Simulation summary

## a-SiO₂ (4.1 OH/nm²), adsorbed product of the step O-H* + (O)2BCl* → (O)3B* + HCl (earlier: BCl3 binds at O-H and loses Cl as HCl, then the grafted group loses Cl as HCl to another O-H), surface concentration Γ = 0.69 nm⁻²
r2SCAN on r2SCAN+rVV10 geometries results
remark: one small patch, and a learned potential made the glass; the surface is metastable, as it has a lower form; the product may have lower forms
adsorbate-induced vacuum level shift relative to the adsorbate-free surface: -0.05 eV